Calculated properties

a single Mo adatom on W(110) with 0.25 ML Ru substituted into the top layer was studied in DFT-PBEsol (remark: not checked against measurements; the added element's arrangement is assumed), where its adatom migration barrier for hopping in the most favorable direction equals 1.064 eV. Within RPBE, a single Ru adatom on Cu(111) with 0.25 ML In substituted into the top layer (remark: not checked against measurements; functionals disagree on its spin; the added element's arrangement is assumed) is found to have an adatom migration barrier for hopping in the most favorable direction of 0.593 eV and an activation energy for adatom exchange with a surface atom of 0.732 eV. Within r2SCAN+rVV10, an isolated Mo atom on Ru(0001) precovered with 1/4 monolayer of N (remark: not checked against measurements; the slab's magnetism may be an artefact; the added element's arrangement is assumed) is found to have an adatom migration barrier for hopping in the most favorable direction of 0.620 eV. Within DFT-PBEsol, a single Al adatom on Mo(100) (remark: the same calculation in r2SCAN+rVV10 missed its lab check on barriers) is found to have an adatom migration barrier for hopping in the most favorable direction of 1.288 eV and an activation energy for adatom exchange with a surface atom of 1.461 eV.